Simulation summary

Ti2FeIr2PdZnGa [I212121]
functional: HSE
remark: doubtful: it includes the strain energy of another functional's geometry
energy of mixing ΔE_mix (reference states: Ti₂FeIr₂PdZn₂ and Ti₂FeIr₂PdGa₂, both in space group P-4m2): -66.39 meV/atom

Rh₃IrY₂Ge₄ [#115], neutral yttrium vacancy defect (Vac(Y)), supercell of 30 atoms
functional: HSE
D(E) averaged from about 0.4 eV below to about 0.4 eV above E_F: 0.317 states/eV per atom

Y2Rh2Zn [C2/c]
functional: r²SCAN
D(E) averaged from about 0.2 eV below to about 0.2 eV above E_F: 0.495 states/eV per atom

Na6AsPS8 [Pm]
functional: AM05
mean atomic volume: 27.2 Å3/atom

SnCsS₃, slab model of the (110) surface, thickness of about 7 Å, with substitution of the outermost S by Se
functional: HSE
calculated band gap E_g: 2.95 eV

LiScIrSb [F-43m], (110) surface, 9.0 Å film
functional: r²SCAN
vacuum work function: 2.52 eV

LaAu2Zn2 [I4/mmm], (100) surface, 4.1 Å film
functional: PET-MAD-S 1.6 (machine-learned potential)
surface energy per unit area: 1.11 J/m2

Ga9NAs8 [P31m]
functional: HSE
calculated widest band gap in the vicinity of the Fermi level: 0.380 eV
calculated ε(lowest unoccupied) − ε(highest occupied): 0.380 eV

AlAu₈ [#12], (100) facet, 4.4 Å thick film
functional: r²SCAN
surface energy per unit area: 1.08 J/m2

Zn₂HgSSe₂ [#119]
functional: SevenNet-l3i5 (machine-learned potential)
lowest zone-centre optic mode frequency (negative when imaginary): 30.98 cm^-1

NbHf₄C₅ [#12], neutral hafnium vacancy defect (Vac(Hf)) (site 2 of 2), supercell of 30 atoms
functional: HSE
D(E) averaged from about 0.4 eV below to about 0.4 eV above E_F: 0.178 states/eV per atom

Nb₂LuYO₈ [#3], neutral niobium vacancy defect (Vac(Nb)) (site 2 of 2), supercell of 24 atoms
functional: B1WC
calculated widest band gap in the vicinity of the Fermi level: 2.195 eV
calculated ε(lowest unoccupied) − ε(highest occupied): 0.743 eV
net spin magnetization integrated over the cell: 5 Bohr magnetons
largest local magnetic moment (spin contribution): 1.002 Bohr magnetons

GaBaSbF [#129]
functional: optB88-vdW
calculated band gap E_g: 0.00 eV

Cd₅S₄Se [#82], (100) facet, 13.9 Å thick film
functional: r²SCAN+rVV10
E_vac − E_CBM: 4.90 eV

CoTi₂ [#140], neutral cobalt vacancy defect (Vac(Co)), supercell of 24 atoms
functional: GGA-PBEsol
D(E) averaged from about 0.4 eV below to about 0.4 eV above E_F: 1.485 states/eV per atom

GaMo₂C MAX phase, ruthenium substitutional on molybdenum (Ru(Mo)), 1/16 substitution
functional: GGA-PBEsol
ΔE_sub: 0.81 eV

Sn₇GaSi₆Ge₁₀ [#1], widely separated impurity pair
functional: GGA-PBEsol
remark: doubtful
D(E) averaged from about 0.4 eV below to about 0.4 eV above E_F: 0.125 states/eV per atom

Bi₂ScZr₃La₄Sb₂ [#5]
functional: GGA-PBEsol
D(E) averaged from about 0.4 eV below to about 0.4 eV above E_F: 1.249 states/eV per atom
highest zone-center phonon frequency of the computed cell: 223.8 cm^-1

Ti4Nb3Pt2 [P-3m1]
functional: PET-OMat-S (machine-learned potential)
B_0: 166 GPa

Pt₂Ge [#139]
functional: GGA-PBEsol
D(E) averaged from about 0.4 eV below to about 0.4 eV above E_F: 0.281 states/eV per atom

Mo₂BaF₈ [#71], (010) facet, 4.2 Å thick film
functional: r²SCAN+D3(BJ)
remark: not the ground state
VBM depth below vacuum: 5.39 eV

CdSr₂O₃ [#71]
functional: GGA-PBEsol
lattice parameter along the a axis: 3.436 angstrom
unit-cell parameter b: 4.183 angstrom
unit-cell parameter c: 13.39 angstrom
ρ: 5.791 g/cc
average nearest-neighbor distance ⟨d_NN⟩: 2.245 angstrom
average nearest-neighbor distance around Cd (CN = 4): 2.161 angstrom

KAuCl2 [C2/m], (100) surface, 8.1 Å film
functional: r²SCAN
E_vac − E_CBM: 2.55 eV

Na₄Ag₂SbBi [#38], neutral silver vacancy defect (Vac(Ag)), 32-atom supercell, elemental reference states
functional: HSE
remark: doubtful: it includes the strain energy of another functional's geometry
defect formation enthalpy ΔH_f: 0.99 eV